DFT results

Formula, Case, Functional, Normal translational energy of TiCl at t = 13.46 fs [eV], Normal translational energy of TiCl at t = 24.62 fs [eV], Normal translational energy of TiCl at t = 39.5 fs [eV], Normal translational energy of TiCl at t = 59.07 fs [eV], Normal translational energy of TiCl at t = 87.14 fs [eV], Normal translational energy of TiCl at t = 118.01 fs [eV]
initially clean TiN(100) with 5.6 Cl atoms added per nm², "recoil ejection of TiCl from the surface, 8.294 eV of recoil energy imparted along the outward normal to the entire TiCl moiety, attached via 5 Ti–N bonds with its Ti lying 2.25 Å beneath the topmost atom, 0.71 nm² simulation cell, 0 K, single run", r²SCAN molecular dynamics, 7.36, 5.77, 3.68, 2.16, 1.28, 0.80